Computed values

Task: estimate the r2SCAN+D4 result for tetragonal Cl2 Ga1 I5 Pt2 [#80].
Answer: ρ_calc 5.29 g/cc and formation energy with respect to competing phases 87 meV atom⁻¹

Task: estimate the r2SCAN+rVV10 result for rhombohedral F6 Mg1 Sn1 [#148].
Answer: ρ_calc 4.21 g/cc, formation energy with respect to competing phases -87 meV atom⁻¹ and cohesive energy per atom 4.53 eV per atom

Task: estimate the r2SCAN result for Lu2SeF4 [R-3m].
Answer: ρ_calc 8.78 g/cc, formation energy with respect to competing phases 63 meV atom⁻¹ and cohesive energy per atom 5.88 eV per atom

Task: estimate the r2SCAN+U result for orthorhombic Fe1 O2 Rb1 [#46].
Answer: ρ_calc 4.22 g/cc